First-principles data

AgNaKRbF<sub>6</sub> (space group F-43m) | SevenNet-0 (machine-learned potential) | lowest Γ-point phonon frequency excluding acoustic modes (imaginary reported as negative): -63.52 cm^-1
Ni<sub>2</sub>KIO<sub>6</sub> (space group R3) | PET-OMat-S (machine-learned potential) (remark: not the ground state) | lowest Γ-point phonon frequency excluding acoustic modes (imaginary reported as negative): 123.2 cm^-1
AlCr<sub>2</sub>YO<sub>6</sub> (space group R3) | DFT (PBEsol) | lowest Γ-point phonon frequency excluding acoustic modes (imaginary reported as negative): 167.4 cm^-1
Sn<sub>2</sub>Ag<sub>5</sub>Cu<sub>5</sub> (space group Pmmm) | SevenNet-0 (machine-learned potential) | lowest Γ-point phonon frequency excluding acoustic modes (imaginary reported as negative): 40.06 cm^-1
PbTaBa<sub>2</sub>O<sub>6</sub> (space group P4/mmm) | DFT (PBEsol) | lowest Γ-point phonon frequency excluding acoustic modes (imaginary reported as negative): -148.3 cm^-1
Al<sub>4</sub>PdSc<sub>5</sub> (space group P4/mmm) | DFT (r2SCAN) | lowest Γ-point phonon frequency excluding acoustic modes (imaginary reported as negative): 77.27 cm^-1
PdCaCl<sub>6</sub> (space group R-3m) | PET-OMat-S+D3(BJ) (machine-learned potential) | lowest Γ-point phonon frequency excluding acoustic modes (imaginary reported as negative): -60.02 cm^-1
PbCu<sub>2</sub>SeTe<sub>2</sub> (space group Cmc2<sub>1</sub>) | SevenNet-0 (machine-learned potential) | lowest Γ-point phonon frequency excluding acoustic modes (imaginary reported as negative): 15.99 cm^-1
Co<sub>3</sub>MoSi<sub>4</sub> (space group R3) | MACE-MPA-0 (machine-learned potential) | lowest Γ-point phonon frequency excluding acoustic modes (imaginary reported as negative): 149.4 cm^-1
Au6CdSb (space group Pmm2) | DFT (r2SCAN) | lowest Γ-point phonon frequency excluding acoustic modes (imaginary reported as negative): 31.84 cm^-1
ZnCd<sub>4</sub>SeTe<sub>4</sub> (space group Cm) | Stillinger-Weber (force field) | lowest Γ-point phonon frequency excluding acoustic modes (imaginary reported as negative): 57.17 cm^-1
NbHfSrLiO<sub>6</sub> (space group F-43m) | DFT (PBEsol) | lowest Γ-point phonon frequency excluding acoustic modes (imaginary reported as negative): -203.7 cm^-1 | average electronic part of the relative permittivity: 4.981 | zero-frequency electronic refractive index (directional average): 2.232 | optical anisotropy Δn (n<sub>e</sub> − n<sub>o</sub>): 0.000